* SnGe7Te8 (R3m): r2SCAN+rVV10 effective hole mass parallel to the ab plane 0.15 m_0, hole effective mass along the c axis 0.080 m_0